Computed values

optB88-vdW//r²SCAN+rVV10 gives MoO2Cl2 adsorbed on a full inhibitor layer of butanoic acid (bound by nPrCOOH → C4H7O* + O* + ½ H2; 3.9 per nm²), less one molecule per cell, on clean Mo(110) (supercell area of 1.54 nm²) (remark: not checked against measurements) a molecular adsorption energy (negative if bound) of -2.53 eV.

r²SCAN with HSE06 band edges gives interstitial N (N_{i}) in low quartz (SiO2) (growth conditions chosen to minimise the dopant's formation energy, N chemical potential -1.03 eV referenced to the element) (remark: a lower state may be missing; an unsure finite-size correction; not checked against measurements) a formation energy with Fermi level at valence band top (charge +3) of 1.85 eV and a formation energy with Fermi level at valence band top (charge -3) of 22.98 eV.

ωB97M-V//ωB97X-D3(BJ) gives the gas-phase dissociative ionization e⁻ + CuH(vtms) → CuH⁺ + SiMe3(vinyl) + 2 e⁻ (vtms: vinyltrimethylsilane) (remark: not checked against measurements) a thermochemical threshold energy at 0 K of 10.56 eV.

B2GP-PLYP-D3(BJ)//ωB97X-D3(BJ) predicts that the gas-phase ion-pair formation e⁻ + dmae → CH2NMe2⁻ + HCHO⁺ + e⁻ (parent molecule: 2-dimethylaminoethoxyl radical) (remark: not checked against measurements) has a thermochemical threshold energy at 0 K of 11.24 eV.

RPBE ΔSCF on r²SCAN+rVV10 geometries gives a Ru atom (in C10H9Ru; bonded to 10 C) of the adsorbed product of the step RuCp2 → C10H9Ru* + H* (RuCp2 dissociates at a C-H bond of a ring) on O(2×2)/Ru(0001) surface with hcp-site O at 1/4 ML coverage (adsorbed at an areal density of 0.99/nm²) (remark: its lab check passed, but had no case like this; the product may have lower forms; less sure for a transition metal in a compound) a core-level Ru 3d5/2 binding energy (from the Fermi level, calibrated to one measured line) of 280.07 eV and a core-level Ru 3d5/2 binding-energy shift (relative to the substrate's own line) of 0.08 eV.

LAK ΔSCF on r²SCAN geometries gives a Ga atom (neighbours O at 1.79, 1.85 and 1.88 Å; H at 1.58 Å; nearest metal Zn at 2.93 Å; 1.58 Å from the defect) at an O vacancy holding one H (charge -1; as H on metal; the missing O was bonded to 2 In and 2 Ga; nearest metals Ga at 2.1 Å, In at 2.4 Å, Ga at 2.4 Å, In at 2.8 Å and In at 3.2 Å) in amorphous InGaZnO4 cooled from the melt at 270 K/ps (remark: not checked against measurements; a learned potential made the glass; it may ionize in a larger cell; metals trap two of the electrons, and in HSE06 such forms are almost never as stable as charge +1; includes a lasting rearrangement of the glass; without the cell's charged background, about 0.2 eV higher per unit of positive charge) a core-level Ga 2p binding-energy shift (relative to its element's mean in the defect-free film) of -0.83 eV.

r²SCAN+rVV10 gives polar orthorhombic (Pca21) HfO2 with Al on 6.25% of the cation sites and compensating vacancies on 1.56% of the O sites ((111) film at +1% biaxial strain, one quasi-random Hf30Al2O63 cell, uniform polarization reversal through the tetragonal structure) (remark: this method missed its lab check; the tetragonal structure is distorted; real films switch at far lower fields) an intrinsic coercive field from the path's steepest slope (forward) of 12.1 MV/cm and an intrinsic coercive field from the path's steepest slope (backward) of 7.6 MV/cm.

r²SCAN+rVV10//rev-vdW-DF2 predicts that CH3CH* on γ-TiAl(110) with Al termination (remark: the same calculation in rev-vdW-DF2 missed its lab check; the slab's lower magnetic state isn't used) has a formation energy (against CH4(g) and H2(g)) of 1.41 eV.

r2SCAN meta-GGA gives the TaN (21-33) twin boundary (WC type) (remark: a lower structure may exist) a shortest N-N distance of 2.76 Å, a shortest N-Ta distance of 1.99 Å and a shortest Ta-Ta distance of 2.65 Å.

r2SCAN meta-GGA gives an In atom (bonded to 7 O; to 6 O without the defect; 3.66 Å from the defect) at an O vacancy (charge 0; the missing O was bonded to 4 In; nearest metals In at 1.6 Å, In at 1.8 Å, In at 2.4 Å, In at 2.5 Å and In at 3.7 Å) in amorphous In2O3 (remark: such values missed their lab check, which had only other elements; a learned potential made the glass) a quadrupole coupling C_Q of ¹¹⁵In of -110 MHz and a field-gradient asymmetry η of 0.89.

PBEsol + non-self-consistent spin-orbit coupling on rescaled r²SCAN geometries gives a freestanding 0.48 nm (0001) film of MoP (P-6m2) (3 atomic layers, symmetric Mo termination) a density of states at the Fermi level of 0.815 states/(eV atom).

r2SCAN meta-GGA predicts that Sn on Hf's site next to interstitial N in monoclinic HfO2 (P21/c) (charge +3, C1 symmetry, atom: the defect's N, with 3 O, 1 Sn and 2 Hf as neighbours) (remark: the structure may be metastable in r2SCAN) has an on-site force constant (stiffest axis, with all other atoms held) of 43.7 eV/Å², an on-site force constant (middle axis, with all other atoms held) of 27.6 eV/Å² and an on-site force constant (softest axis, with all other atoms held) of 23.2 eV/Å².

r²SCAN+rVV10 predicts that the reaction WCl5 → WCl4* + Cl* at a full inhibitor layer of acetylacetone (enol) (bound by Hacac → C5H7O2* + ½ H2; 2.7 per nm²) on clean W(110) (supercell area of 1.48 nm²) has a reacting W-Cl distance at the transition state (shorter of two) of 3.00 Å, a reacting W-Cl distance at the transition state (longer of two) of 4.25 Å and a reacting W-W distance at the transition state of 3.91 Å.

DD-PBE0 gives interstitial H in amorphous In-Ga-Zn oxide (In:Ga:Zn = 10:1:1) (177-atom sample no. 7) (remark: a learned potential made the glass; not checked against measurements) a transition level below conduction band (+1/-1, between each charge's most stable site, counting only the hydride at -1) of -0.72 eV and a transition level below conduction band (+1/-1, between each charge's most stable site) of -0.40 eV.

HSE06 on r²SCAN geometries gives a Ga atom (bonded to 5 O; 2.79 Å from the defect) at interstitial H (charge -1; as a hydroxyl; nearest metals In at 2.6 Å, In at 2.6 Å, In at 2.7 Å, Ga at 2.8 Å and Ga at 2.9 Å) in a-InGaO (In:Ga = 3:1) (remark: such values missed their lab check; a learned potential made the glass; it may ionize in a larger cell; metals trap two of the electrons, and in HSE06 such forms are almost never as stable as charge +1) a quadrupole coupling C_Q of ⁷¹Ga of 11.0 MHz.

HSE06 + Boltzmann transport with a constant mean free path gives Ni3C (R-3c) (r2SCAN structure) (remark: the same calculation in r2SCAN missed its lab check) an ordinary weak-field Hall coefficient at 295 K (negative if electron-like) (field along a) of -0.546 ×10⁻¹⁰ m³/C, an ordinary weak-field Hall coefficient at 295 K (negative if electron-like) (field along c) of -0.623 ×10⁻¹⁰ m³/C and an ordinary weak-field Hall coefficient at 295 K (negative if electron-like) (averaged over directions) of -0.572 ×10⁻¹⁰ m³/C.

transition-state theory on RPBE//r²SCAN+rVV10 gives the reaction O-AlMe(OiPr)* → O-AlHMe* + Me2C=O (β-hydride elimination; following O-H* + AlMe2(OiPr) → O-AlMe(OiPr)* + CH4; the grafted Al is bonded to one O and one OH of the surface) on OH-terminated α-Al2O3(0001) with a bridging-OH coverage of 15.3 per nm² (surface supercell of 1.37 nm²) (remark: not checked against measurements; a lower path may exist; the products lie above the transition state) a log10 of the rate constant of crossing the barrier in s⁻¹ (100 °C) of -15.8, a log10 of the rate constant of crossing the barrier in s⁻¹ (200 °C) of -9.6, a log10 of the rate constant of crossing the barrier in s⁻¹ (300 °C) of -5.5 and a log10 of the rate constant of crossing the barrier in s⁻¹ (400 °C) of -2.7.

rev-vdW-DF2 predicts that the band of the antisymmetric C-H stretch of CH3 bonded to N (the higher in wavenumber of 2 such; one mode per cell) at the reacting site after the step N-H* + Hf(NEtMe)4 → N-Hf(NEtMe)3* + HNEtMe on β-phase Si3N4 (0001) surface with areal densities of 6.0 NH2/nm² and 6.0 NH/nm² (simulation cell of 1.5 nm²) (remark: the product may have lower forms) has a mean length of the stretching bonds of 1.103 Å.

PBEsol on rescaled r²SCAN geometries (VASP) predicts that tellurium substituting for silicon at a (0001) quadruple Shockley-type stacking fault, (4,4) in Zhdanov notation, in SiC (P6_3mc) (4H polytype, Zhdanov notation read toward the Si face, charge state 0, relative to the same defect at the bulk h site) (remark: not checked against measurements) has a site energy (0.9 Å from the fault's middle towards the anion face, in hexagonal stacking) of -0.176 eV, a site energy (1.6 Å from the fault's middle towards the cation face, in cubic stacking) of -0.198 eV and a site energy (4.1 Å from the fault's middle towards the cation face, in cubic stacking) of -0.340 eV.

B3LYP-D4/C-PCM gives the intermediate in the aqueous cleavage of the Si-H bond of Si(SiH3)(NH2)(OH)-H (a cluster model of silicon with nitrogen) by OH⁻ (3 further explicit waters, etchant at 1 mol/L, associative path; at this point: adduct) a Si-H distance (bond to the leaving group) of 1.493 Å.

r²SCAN+rVV10 gives the reaction Zr(C2H5)2* + 2 F* → Zr vacancy + ZrF2(C2H5)2(g) at a top Zr atom (originally bonded to 6 F) on β-ZrF4(100) slab (cell area 1.54 nm²) (remark: not checked against measurements) a desorption energy of the etch product of 3.53 eV.

HSE06 on r²SCAN+rVV10 geometries predicts that monoclinic (P21/c) HfO2 where Al occupies 3.12% of the cation sites and F occupies 1.56% of the anion sites (fully relaxed Hf31AlO63F supercell, one special quasi-random structure) (remark: not checked against measurements) has an energy relative to the polar Pca21 phase of -69.1 meV per formula unit.

HSE06 hybrid DFT predicts that an O vacancy near the interface of monoclinic HfO2(001) on amorphous SiO2 (3.4 Å into the amorphous SiO2 from interface 1, at a site bonded to 2 Si) (remark: one site in one model) has a net spin moment (charge state +1) of 1 μB, a shortest distance across the vacancy, Si-Si (charge state +1) of 5.26 Å and a largest Hirshfeld spin of one atom, on Si (charge state +1) of 0.70 μB.

r²SCAN with semicore states predicts that a Zn atom (bonded to 4 O at 1.96 to 2.01 Å) in amorphous In-Ga-Zn-O (In:Ga:Zn = 2:1:3) (quenched, defect-free, sample ID 1) (remark: such values missed their lab check; a learned potential made the glass) has a quadrupole coupling C_Q of ⁶⁷Zn of -11.1 MHz.

BEEF-vdW on rev-vdW-DF2 geometries gives an ordered monolayer of the phosphonic acid C18H39O3P (R-PO(OH)2 → RPO3H* + H*, R = octadecyl, H* on a surface anion) on bare wurtzite ZnO(10-10) (remark: not checked against measurements; a small difference, which magnifies errors; at one density or more, protons moved, so the layer isn't quite the equation's product) a reaction energy per added molecule (on going from 2.39 to 2.98 per nm², negative if favourable) of -2.6 eV.

HSE06 hybrid DFT gives Hf3P2 (Pnma) (r2SCAN structure, axes b < c < a) a ballistic conductance per area (across the (001) plane) of 0.261 ×10¹⁵ S/m², a ballistic conductance per area (across the (100) plane) of 0.255 ×10¹⁵ S/m², a ballistic conductance per area (across the (010) plane) of 0.255 ×10¹⁵ S/m², a ballistic conductance per area (across the (110) plane) of 0.256 ×10¹⁵ S/m², a ballistic conductance per area (across the (101) plane) of 0.262 ×10¹⁵ S/m² and a ballistic conductance per area (across the (011) plane) of 0.261 ×10¹⁵ S/m².

PBEsol + non-self-consistent spin-orbit coupling on rescaled r²SCAN geometries gives a freestanding 3.11 nm (111) film of Ir (Fm-3m) (14 layers of atoms, upper face decorated with ordered hydrogen adatoms (7.8 nm⁻²), J ∥ [1-21], T = 300 K) (remark: not checked against measurements) a ballistic conductance per width of 57.6 G₀/nm, a ballistic conductance per cross-sectional area of 1.44 ×10¹⁵ S/m², a ratio to the bulk's ballistic conductance per area of 0.750, a ratio to the bulk's conductivity (at the same constant relaxation time) of 0.593 and a ratio to the clean film's ballistic conductance (along the same crystal direction) of 0.880.

optB88-vdW//rev-vdW-DF2 gives *CH2CHCH → *CH2CHC + *H on the Co/Si-terminated CoSi(100) facet (remark: the same calculation in rev-vdW-DF2 missed its lab check) an activation barrier from the adsorbed reactant of 0.96 eV.

r²SCAN on HSE06 geometries predicts that the S–vacancy complex (S_{Si}–v_{Si}) in diamond cubic Si (Fd-3m) (charge +1, spin 1/2, about Cs symmetry, nucleus: Si with 3 Si at 2.36 to 2.48 Å, 3.66 Å from the atom with the most spin, mean of 2 alike) (remark: the isotropic part lacks core polarization) has an isotropic ²⁹Si hyperfine coupling a of -45.3 MHz and an axial ²⁹Si hyperfine coupling b (A∥ = a + 2b) of -2.41 MHz.

optB88-vdW on rev-vdW-DF2 geometries gives an ordered monolayer of the alkyne C10H18 (R-C≡CH → RCC* + ½ H2, R = octyl) on clean Cu(111) (packing density 5.21 molecules/nm², 2 per supercell) (remark: this kind of calculation missed its lab check; such changes were mostly too negative; noisy by about 0.05 eV) a change in work function on coating of -1.86 eV.

HSE06 (partly with r²SCAN force constants) + T-matrix and Boltzmann transport gives C on P's site in zinc-blende AlP (F-43m) (charge -1, no free-carrier scattering) (remark: the same calculation in r2SCAN missed its lab check on dopants that give free carriers; the defect's scattering is probably a little low) a lattice thermal conductivity at 300 K (1e17 defects/cm³) of 105 W/(m K), a lattice thermal conductivity at 300 K (1e18 defects/cm³) of 105 W/(m K), a lattice thermal conductivity at 300 K (1e19 defects/cm³) of 98.4 W/(m K), a lattice thermal conductivity at 300 K (1e20 defects/cm³) of 71.6 W/(m K) and a lattice thermal conductivity at 300 K (1e21 defects/cm³) of 34.7 W/(m K).

r2SCAN meta-GGA predicts that O interstitial solute at the Sigma 5 (310) symmetric tilt grain boundary with tilt axis [001] in CsCl-type NiAl (most stable solute configuration, Γ = 1/0.78 atoms/nm²) has a shortest O-Al distance from the solute of 1.78 Å and a Voronoi volume of the O solute of 10.7 Å³.